Calculated properties

crystal & space group & system & theory & formation energy from the elements [eV per atom] & experiment \\
\hline
Co$_{3}$Rh$_{5}$ intermetallic & P$\bar{4}$m2 & - & r²SCAN & 0.21 & - \\
AlTiReO$_{6}$ (aluminum titanium rhenium oxide) & Cmmm & - & r2SCAN+U & -2.71 & - \\
Co$_{2}$CaB$_{2}$N & I4/mmm & - & r²SCAN & -0.61 & - \\
Fe$_{7}$Al intermetallic & C2/m & - & r²SCAN & -0.10 & - \\
VTaSbTe$_{6}$ & P2$_{1}$/m & - & r2SCAN+rVV10 & -0.25 & - \\
AlTaWO$_{7}$ (aluminum tantalum tungsten oxide) & P2$_{1}$/c & - & r2SCAN+rVV10 & -2.86 & - \\
monoclinic vanadium trioxide & - & - & r2SCAN+U & -2.52 & V2O3 (trigonal, R-3c): formation enthalpy -1218 kJ/mol \\
BiGaO$_{3}$ (bismuth gallium oxide) & P2$_{1}$/m & - & r²SCAN & -1.63 & - \\
GaSi5 & Imm2 & - & r²SCAN & 0.10 & - \\
SrSnTa$_{2}$O$_{8}$ (strontium tin tantalum oxide) & C2/c & without spin polarization & r2SCAN+rVV10 & -2.92 & - \\
CaSe & P63/mmc & - & r²SCAN & -2.18 & CaSe (Fm-3m): formation enthalpy -88 kcal/mol (298 K) \\
Cr$_{2}$SnSe$_{5}$ (chromium tin selenide) & P$\bar{1}$ & - & r2SCAN+rVV10 & -0.68 & - \\
Ag2PtZrO5 & Pmn21 & - & r²SCAN & -1.44 & - \\
WReN$_{2}$ (tungsten rhenium nitride) & P6$_{3}$/mmc & - & r²SCAN & -0.20 & - \\
MgPdC (magnesium palladium carbide) & P3 & - & r²SCAN & -0.29 & - \\
LuAl3O6 & P21/c & no spin & r²SCAN & -3.44 & - \\